Compound  System  Method  Remark  log10 of an upper bound on the high-pressure rate constant in s⁻¹ at 200 °C  log10 of an upper bound on the high-pressure rate constant in s⁻¹ at 300 °C  log10 of an upper bound on the high-pressure rate constant in s⁻¹ at 400 °C
gas-phase reaction WCl5(NEtMe) → WCl5 + NEtMe  -  a collision-limit estimate on ωB97M-V//PBE0-D3(BJ)  not checked against measurements; unsure, as CCSD(T) disagrees; spin-orbit coupling is treated only roughly  0.0  3.4  5.8
gas-phase reaction Cu(nacnac)(CO) → Cu(nacnac) + CO  nacnac: N,N'-dimethyl-2,4-pentanediiminato  a collision-limit estimate on CCSD(T)//PBE0-D3(BJ)  not checked against measurements  4.0  6.4  8.1
gas-phase reaction SnMe3(hfac) → SnMe3 + hfac  hfac: hexafluoroacetylacetonato  a collision-limit estimate on PBE0-D3(BJ)  not checked against measurements  -18.2  -11.5  -6.8
gas-phase reaction BCpMe2 → BMe2 + Cp  -  a collision-limit estimate on r2SCAN-D4//PBE0-D3(BJ)  not checked against measurements  -16.7  -10.3  -5.9
gas-phase reaction GeMe2(NMe2)2 → GeMe2(NMe2) + NMe2  -  a collision-limit estimate on ωB97M(2)//PBE0-D3(BJ)  not checked against measurements  -14.6  -8.5  -4.3
the gas-phase reaction Zn(GeH3)Cl → ZnCl + GeH3  -  a collision-limit estimate on PBE0-D3(BJ)  not checked against measurements  -13.3  -7.9  -4.1
gas-phase reaction MgCl(NiPr2) → MgCl + NiPr2  -  a collision-limit estimate on CCSD(T)//PBE0-D3(BJ)  not checked against measurements  -15.3  -9.4  -5.2
gas-phase reaction InMe2(OMe) → InMe(OMe) + Me  -  a collision-limit estimate on CCSD(T)//PBE0-D3(BJ)  not checked against measurements  -10.2  -5.2  -1.7
gas-phase reaction Zn(NMe2)2 → Zn(NMe2) + NMe2  -  a collision-limit estimate on CCSD(T)//PBE0-D3(BJ)  not checked against measurements  -14.0  -8.0  -3.8
gas-phase reaction WO(OH)4 → WO(OH)3 + OH  -  a collision-limit estimate on ωB97M-V//PBE0-D3(BJ)  not checked against measurements  -24.0  -16.6  -11.4
gas-phase reaction AlH3(NEtMe2) → AlH2(NEtMe2) + H  -  a collision-limit estimate on ωB97M-V//PBE0-D3(BJ)  not checked against measurements  -25.2  -17.8  -12.7
gas-phase reaction SiEt4 → SiEt3 + Et  -  a collision-limit estimate on PBE0-D3(BJ)  not checked against measurements  -17.8  -11.0  -6.3
the gas-phase reaction Ru(cod)(CO)3 → Ru(cod)(CO)2 + CO  cod: 1,5-cyclooctadiene  a collision-limit estimate on r2SCAN-D4//PBE0-D3(BJ)  not checked against measurements  1.4  4.3  6.3
gas-phase reaction AsH2(hmds) → AsH2 + hmds  hmds: bis(trimethylsilyl)amido  a collision-limit estimate on ωB97M(2)//PBE0-D3(BJ)  not checked against measurements  -12.9  -7.3  -3.3
gas-phase reaction AlH2(nPr) → AlH2 + nPr  -  a collision-limit estimate on r2SCAN-D4//PBE0-D3(BJ)  not checked against measurements  -13.9  -8.3  -4.3
the gas-phase reaction GaCl2(NCO) → GaCl2 + NCO  -  a collision-limit estimate on ωB97M-V//PBE0-D3(BJ)  not checked against measurements  -25.3  -17.6  -12.3
gas-phase reaction Hf(OMe)3(OEt) → Hf(OMe)2(OEt) + OMe  -  a collision-limit estimate on ωB97M(2)//PBE0-D3(BJ)  not checked against measurements  -33.7  -24.3  -17.7
the gas-phase reaction GeCl3(NHtBu) → GeCl3 + NHtBu  -  a collision-limit estimate on PBE0-D3(BJ)  not checked against measurements  -14.7  -8.6  -4.3
the gas-phase reaction InMe2Et → InMeEt + Me  -  a collision-limit estimate on ωB97M-V//PBE0-D3(BJ)  not checked against measurements  -11.9  -6.7  -3.0
gas-phase reaction [GaMe2(NMe2)]2 → 2 GaMe2(NMe2)  -  a collision-limit estimate on PBE0-D3(BJ)  not checked against measurements  0.8  4.1  6.4
the gas-phase reaction [Au(Me-amd)]2 → 2 Au(Me-amd)  Me-amd: N,N'-dimethylacetamidinato  a collision-limit estimate on CCSD(T)//PBE0-D3(BJ)  not checked against measurements  -31.5  -22.3  -15.8
gas-phase reaction TaI3 → TaI2 + I  -  a collision-limit estimate on PBE0-D3(BJ)  not checked against measurements; a ground state's spin is unsure  -19.7  -13.6  -9.3
the gas-phase reaction Ti(CF3)(NMe2)3 → Ti(CF3)(NMe2)2 + NMe2  -  a collision-limit estimate on r2SCAN-D4//PBE0-D3(BJ)  not checked against measurements; a species has a lower, rearranged form  -17.2  -10.5  -5.8
gas-phase reaction Co(C2Me2)(CO)2(NO) → Co(C2Me2)(CO)(NO) + CO  C2Me2: 2-butyne  a collision-limit estimate on PBE0-D3(BJ)  not checked against measurements; the functionals disagree widely  10.1  11.3  12.2
the gas-phase reaction CoCl2(tmeda) → CoCl2 + tmeda  tmeda: tetramethylethylenediamine  a collision-limit estimate on CCSD(T)//PBE0-D3(BJ)  not checked against measurements  -8.2  -3.5  -0.3
gas-phase reaction VHCl3 → VCl3 + H  -  a collision-limit estimate on PBE0-D3(BJ)  not checked against measurements  -1.8  1.3  3.5
gas-phase reaction Mo(OEt)5 → Mo(OEt)4 + OEt  -  a collision-limit estimate on r2SCAN-D4//PBE0-D3(BJ)  not checked against measurements  -13.4  -7.4  -3.2
gas-phase reaction Ge(NHMe)4 → Ge(NHMe)3 + NHMe  -  a collision-limit estimate on CCSD(T)//PBE0-D3(BJ)  not checked against measurements  -18.1  -11.5  -6.8
gas-phase reaction Ti(C5Me5)Cl3 → Ti(C5Me5)Cl2 + Cl  -  a collision-limit estimate on ωB97M(2)//PBE0-D3(BJ)  not checked against measurements  -24.8  -17.4  -12.3
the gas-phase reaction InH2Br → InHBr + H  -  a collision-limit estimate on ωB97M-V//PBE0-D3(BJ)  not checked against measurements  -15.3  -9.7  -5.8
the gas-phase reaction Co(acac)(CO)2 → Co(acac)(CO) + CO  acac: acetylacetonato  a collision-limit estimate on ωB97M-V//PBE0-D3(BJ)  not checked against measurements; a ground state's spin is unsure  9.2  10.6  11.6
gas-phase reaction Nb(NtBu)H3 → Nb(NtBu)H2 + H  -  a collision-limit estimate on ωB97M(2)//PBE0-D3(BJ)  not checked against measurements  -16.0  -10.2  -6.1